Simulation summary

ZrTi3Sb2 [I4mm]
functional: r²SCAN
D_calc: 6.68 g/cc
decomposition energy ΔEd (compound minus competing phases): 23 meV/atom
cohesive energy Ec: 4.74 eV/atom
density of states at the Fermi level: 0.67 per eV per atom